Calculated properties

Crystal; Symmetry; System; Method; Remark; Result
monoclinic gallium oxide; -; interstitial Fe (Fe_i) diffusion, path: the lowest for long-range travel along one line, charge +3; hybrid DFT (HSE06); "a rival form or path lies close; not checked against measurements"; migration volume (positive if pressure raises the barrier) -1.4 Å³
interstitial fluorine in amorphous indium gallium zinc oxide (In:Ga:Zn = 3:2:1); -; at a site where it rests at charge -1 as a fluoride ion, with F bonded to Zn at 2.07 Å, Ga at 2.16 Å, In at 2.33 Å, Fermi level at the conduction band minimum, against ½F2; hybrid DFT (HSE06); "a learned potential made the glass; not checked against measurements; one site in one model"; formation energy (charge -1) -2.97 eV
amorphous InGaZnO4 of low density (5.24 g/cm³); -; "Zn atom (neighbours O at 1.90, 1.98 and 2.06 Å; H at 1.62 Å; nearest metal Zn at 2.77 Å; 1.62 Å from the defect) at an O vacancy holding two H (charge 0; as two H on metals; the missing O was bonded to 2 In and 2 Zn; nearest metals In at 1.9 Å, In at 2.2 Å, Zn at 2.3 Å, Zn at 2.3 Å and Ga at 3.4 Å)"; HSE06 on r2SCAN geometries; "such values missed their lab check; a learned potential made the glass; the sign means little, as η is near 1"; "quadrupole coupling C_Q of ⁶⁷Zn 25.6 MHz; field-gradient asymmetry η 0.94"
intermediate in the aqueous cleavage of the Si-H bond of Si(SiH3)(NH2)(OH)-H (a cluster model of silicon with nitrogen) by OH⁻; -; "3 further explicit waters, etchant at 1 mol/L, associative path; at this point: adduct"; ωB97M-V/SMD//B3LYP-D4; -; "Si-H Wiberg bond order (bond to the leaving group) 0.84; intrinsic atomic orbital charge on the central Si 1.19 e; intrinsic atomic orbital charge on the leaving H -0.23 e"
tetragonal YCo2B2; I4/mmm; -; hybrid DFT (HSE06); not checked against measurements; "product ρλ of resistivity and mean free path (constant mean free path, along a) 19.2 ×10⁻¹⁶ Ω m²; product ρλ of resistivity and mean free path (constant mean free path, along c) 10.7 ×10⁻¹⁶ Ω m²; product ρλ of resistivity and mean free path (constant mean free path, averaged over directions) 15.2 ×10⁻¹⁶ Ω m²"
the reaction NH3* + Cl* → NH2* + HCl* on Mo(111); -; -; optB88-vdW//rev-vdW-DF2; "the same calculation in rev-vdW-DF2 missed its lab check; freeing the products takes more than this barrier; a reactant or product has no intact minimum"; activation barrier from the separately adsorbed reactants 1.78 eV
otherwise Cl-covered Si(001)-2×1; -; reaction Cl* + H* → HCl(g) (recombinative desorption) at the two atoms of one dimer (Si-Cl and Si-H), 2.36 nm² cell; transition-state theory on HSE06-D3(BJ)//r2SCAN+rVV10 with a CCSD(T) cluster correction; "r2SCAN+rVV10 missed its lab check on barriers; the products lie above the transition state; the saddle may be that of another motion"; "log10 of the rate constant of crossing the barrier in s⁻¹ (400 °C) -5.3; log10 of the rate constant of crossing the barrier in s⁻¹ (600 °C) -0.8; log10 of the rate constant of crossing the barrier in s⁻¹ (800 °C) 2.0; log10 of the rate constant of crossing the barrier in s⁻¹ (1000 °C) 3.9"
aminated monoclinic HfO2(001), with 3.8 bridging NH2 and 3.8 bridging OH per nm²; -; "O atom (in C5H7O2; bonded to C, and to Hf of the surface) of reacted acetylacetone (enol) (split into C5H7O2 (on Hf) and H (on N)), coverage 0.95 per nm²"; PBEsol ΔSCF on r2SCAN+rVV10 geometries; "not checked against measurements; the surface is metastable, as it has a lower form; other products may be lower"; core-level O 1s binding-energy shift (relative to O bonded to C in gaseous Hacac) -0.79 eV